Computed values

- tetragonal K₂NaLaF₆ (P4/mbm, no. 127): HSE06 calculated VBM–CBM gap 6.85 eV
- triclinic C₆H₁₄F₂N₂O₁₀Sn₂ (P1̄, no. 2), P = 2 GPa: rev-vdW-DF2 calculated VBM–CBM gap 2.63 eV
- orthorhombic In₂GaP₃ (Immm, no. 71), constrained to the In₂GaAs₃ lattice: LDA calculated VBM–CBM gap 0.00 eV
- trigonal Ta₃Cr₂Mo₄ (P3̄m1, no. 164), +2.25% axial strain along [11̄00] at fixed cross-section: optB88-vdW calculated VBM–CBM gap 0.00 eV